formula; symmetry; case; functional; remark; result
CeMg(211) surface; P4/mmm, #123; top layer CeMg, then CeMg; r2SCAN; -; workfunction 3.00 eV
Fe2CrSi; Fm-3m; (110) surface, ending in Fe2CrSi over Fe2CrSi; r2SCAN; -; local magnetic moment of the topmost Cr atoms 2.68 μB
GePtS2Se(001) surface; C2/m, #12; top layer S, then Ge; r²SCAN+rVV10; -; surface energy 0.16 J/m2
Sc5Si3(0001) surface; P63/mcm, #193; top layer Sc3Si3, then 2 Sc; r2SCAN; -; workfunction 4.16 eV
orthorhombic CoO3Sm(010) surface; -; top layer half a plane of Co, then O; r²SCAN+U; -; surface energy 2.52 J/m2
Eu3Ag2; P4/mbm; (100) surface, ending in half a plane of Eu over Ag; r2SCAN; -; outward shift δz of outer Eu atoms with respect to mid-slab 0.04 Å
AcF6Sc; R-3, #148; H_i defect; DD-RSH-CAM; -; "transition level (+1/−1) above Ev 9.57 eV; transition level (+1/−1) below Ec 3.84 eV"
YPd3S4; Pm-3n; (100) surface, ending in half a plane of YPd2 over PdS4; r2SCAN; -; surface energy 0.91 J/m2
Ga2Ge2O8Sr; P21/c, #14; H_i defect, at the chemical potential limit most favorable to the defect; r²SCAN with HSE06 band edges; -; defect formation energy E^f for a mid-gap Fermi level 0.17 eV
corundum (Al2O3); -; Cl_O defect; HSE06; shallow levels aren't counted; maximum stable defect charge q 1 e
double perovskite Ba2MgWO6; Fm-3m; Ba vacancy; r²SCAN with HSE06 band edges; further charges may be stable; free-to-bound emission linewidth at room temperature (electron capture in charge state -1) 0.66 eV
Sr5SeS4; C2/m; interstitial Sr, in the growth that favours it most; r²SCAN+rVV10 with HSE06 band edges; further charges may be stable; "energy of formation for net charge +2 with the electron chemical potential at the VBM -1.30 eV; energy of formation for net charge 0 with the electron chemical potential at the VBM 4.78 eV"
C6H4CuN5; P-1; (122) surface, ending in CuN over N, from the bulk band edges; r²SCAN+rVV10; -; E_vac − E_CBM 2.78 eV
wurtzite GaN; -; diffusion of the P_N-Va_N complex, q = +1; RPA+ on HSE06's orbitals; this method missed its lab check; migration barrier in all three dimensions 4.45 eV
AgNi(SO4)2; P-1; (001) surface, ending in half a plane of Ag over O, from the bulk band edges; r2SCAN; -; IP 6.44 eV
rutile GeO2; -; F hopping between interstitial positions, q = +1; RPA+ on HSE06's orbitals; this method missed its lab check; [1 -1 0] migration barrier 1.77 eV
oP10-B4Cr; -; B vacancy (Va_B) diffusion, path: the easiest; r²SCAN on a learned potential's paths; -; migration energy barrier 1.28 eV
Zn2AlO2N; Cmc21; interstitial H; HSE06; -; "donor level (+1/0) above Ev 3.26 eV; donor level (+1/0) below Ec 0.05 eV"
GaMoO6Sr2; P21/c, #14; pair of Ga_Mo and Mo_Ga antisite defects, charge: 0; r²SCAN+U; -; swap energy ΔE_swap for two nearby atoms 0.44 eV
AgAl0.875Ga0.125Se2; I-42d; random alloy; r2SCAN; -; average volume per atom 24.6 A^3/atom
SrZn2(AsO4)2; P21/c; Sr on Zn's site, site 4e at 0.43 0.07 0.72; r²SCAN with HSE06 band edges; -; "zero-phonon transition energy for electron capture by the q = +1 defect 3.92 eV; Franck–Condon shift for electron capture at charge +1 1.35 eV; average phonon energy ⟨ħω⟩ for electron trapping at a defect of charge +1 56 meV; lower limit of the Huang-Rhys parameter for electron capture at q = +1 24.0; classical activation energy for non-radiative electron capture by a centre of charge +1 1.22 eV; emission maximum assuming radiative electron capture by a center of charge +1 2.57 eV"
Ba2I2Po; P-3m1, #164; -; HSE06; -; calculated monolayer bandgap Eg 3.24 eV
Sr5Ge2N6; C2/c; Ge on N's site, site 8f at 0.22 0.07 0.44, in equilibrium with the phases into which the crystal would decompose; r²SCAN with HSE06 band edges; further charges may be stable; defect formation energy E^f for a mid-gap Fermi level 2.55 eV
CaNiSn2(010) surface; Cmcm, #63; top layer Ca, then 2 Sn; r2SCAN; -; outward shift δz of outer Ca atoms with respect to mid-slab -0.21 Å
CuGaTe1.5S0.5; I-42d; random alloy; r²SCAN+rVV10; -; ΔEf -0.38 eV/atom
orthorhombic LaYO3; Pnma; O vacancy, site 8d at 0.19 0.57 0.69; r²SCAN with HSE06 band edges; further charges may be stable; spectral width of the emission at room temperature (h⁺ capture, initial q = +1) 0.56 eV
AlHSiSr(11-20) surface; P3m1, #156; top layer AlHSiSr, then AlHSiSr; r2SCAN; -; "outward shift δz of outer Sr atoms with respect to mid-slab 0.11 Å; outward shift δz of outer Al atoms with respect to mid-slab -0.05 Å; outward shift δz of outer Si atoms with respect to mid-slab 0.12 Å; outward shift δz of outer H atoms with respect to mid-slab 1.14 Å"
Ag4P2S7; C2/c, #15; As_S defect, Wyckoff position 4e at (0, -0.0, 0.25); r²SCAN with HSE06 band edges; -; "donor level (+1/0) above Ev 0.45 eV; donor level (+1/0) below Ec 2.45 eV; acceptor level (0/−1) above Ev 1.15 eV; acceptor level (0/−1) below Ec 1.75 eV"
C16H10O10Zn2; P-1, #2; -; r²SCAN+rVV10; -; "E_exf 39.5 meV/Å^2; E_exf 33 meV per atom; rigid-layer exfoliation energy 98.4 meV/Å^2; depth of the monolayer valence band maximum below the vacuum level 6.46 eV; monolayer EA 3.68 eV"
IrRhZr4(110) surface; I422, #97; top layer half a plane of Zr, then Zr; r2SCAN; -; workfunction 3.08 eV
SrCa19; P4/mmm; (001) surface, ending in 2 Ca over SrCa; r2SCAN; -; workfunction 2.76 eV
ZrHSI; R3m; -; r²SCAN+rVV10; -; "E_exf 26.2 meV/Å^2; E_exf 75 meV per atom; interlayer binding energy for an energetically more favourable stacking 27.3 meV/Å^2; ΔV_vac across the monolayer 1.95 eV"